DFT results

CuLaGe [P63/mmc, hexagonal], on the lattice of LaCuSn by GGA-PBEsol (remark: doubtful) → electronic DOS in a window of about ±0.2 eV centered on the Fermi energy 0.218 states/eV per atom
Ga2MgLi [P2/m, monoclinic] by r²SCAN → electronic DOS in a window of about ±0.4 eV centered on the Fermi energy 0.288 states/eV per atom
TiGeSi2O8 [P3m1, trigonal] by HSEsol → calculated band-gap energy 6.14 eV
tausonite (STO) by SCAN → lowest optical-branch frequency at the BZ center (negative for an imaginary mode) 122.5 cm-1